Simulation summary

[r2SCAN+rVV10 with HSE06 band edges] Pbam lead zirconate (001)/I-42d cadmium germanium arsenide (100) heterointerface: hole barrier from the film into the substrate = -1.92 eV, electron barrier from the substrate into the film = 1.16 eV
[r2SCAN+rVV10 with HSE06 band edges] Pbcn MgTe₂O₅ (110)/Pn-3m cuprous oxide (110) heterointerface, lattice match 2: hole barrier from the film into the substrate = -0.433 eV, electron barrier from the substrate into the film = 0.886 eV
[r2SCAN+rVV10 with HSE06 band edges] P-3m1 Ge₂As₂Te₅ (0001)/I4/mmm barium peroxide (110) heterointerface: hole barrier from the film into the substrate = 0.820 eV, electron barrier from the substrate into the film = -2.59 eV
[r2SCAN+rVV10 with HSE06 band edges] P2₁/c lead sesquioxide (100)/P4₂/mnm tin dioxide (100) heterointerface: hole barrier from the film into the substrate = 1.34 eV, electron barrier from the substrate into the film = 0.474 eV
[r2SCAN+rVV10 with HSE06 band edges] Fm-3m SrSe(100) on Pm-3m RbCaF3(100): hole barrier from the film into the substrate = 4.51 eV, electron barrier from the substrate into the film = -1.27 eV
[r2SCAN+rVV10 with HSE06 band edges] P31c Si3N4(10-10) on F-43m ScAuSn(110): hole barrier from the film into the substrate = -2.58 eV, electron barrier from the substrate into the film = 3.41 eV
[r2SCAN+rVV10 with HSE06 band edges] F-43m beryllium selenide (110)/R-3m boron (01-12) heterointerface: hole barrier from the film into the substrate = -1.40 eV, electron barrier from the substrate into the film = -0.116 eV
[r2SCAN+rVV10 with HSE06 band edges] P4₂/nmc hafnium oxide (101)/I-42d copper aluminum disulfide (101) heterointerface, lattice match 3: hole barrier from the film into the substrate = -3.14 eV, electron barrier from the substrate into the film = 0.0304 eV
[r2SCAN+rVV10 with HSE06 band edges] Pmmn chromium sulfide bromide (001)/P-3m1 magnesium chloride (0001) heterointerface: hole barrier from the film into the substrate = 1.99 eV, electron barrier from the substrate into the film = -3.28 eV
[r2SCAN+rVV10 with HSE06 band edges] P4/mmm thallium tetrafluoroaluminate (001)/Pm-3m lanthanum aluminate (100) heterointerface: hole barrier from the film into the substrate = -1.16 eV, electron barrier from the substrate into the film = -0.764 eV
[r2SCAN+rVV10 with HSE06 band edges] C2/m zinc metavanadate (001)/Fm-3m calcium fluoride (111) heterointerface, lattice match 2: hole barrier from the film into the substrate = 2.73 eV, electron barrier from the substrate into the film = -3.18 eV
[r2SCAN+rVV10 with HSE06 band edges] P63/mmc MoSe2(0001) on P-4m2 AlGaAs2(112) [zincblende (110)]: hole barrier from the film into the substrate = 0.192 eV, electron barrier from the substrate into the film = -0.157 eV
[r2SCAN+rVV10 with HSE06 band edges] R-3m boron (01-12)/P-3m1 CaZn₂As₂ (0001) heterointerface: hole barrier from the film into the substrate = 0.108 eV, electron barrier from the substrate into the film = 0.947 eV
[r2SCAN+rVV10 with HSE06 band edges] Fm-3m sodium hydride (100)/P6₃mc aluminum nitride (10-10) heterointerface: hole barrier from the film into the substrate = -1.10 eV, electron barrier from the substrate into the film = -1.85 eV
[r2SCAN+rVV10 with HSE06 band edges] Cmc21 BaZnF4(110) on C2/m As2Te3(001): hole barrier from the film into the substrate = -3.62 eV, electron barrier from the substrate into the film = 2.88 eV
[r2SCAN+rVV10 with HSE06 band edges] F-43m CdSe(110) on C2/m SrBi2O4(100), fit 2: hole barrier from the film into the substrate = 0.404 eV, electron barrier from the substrate into the film = -1.74 eV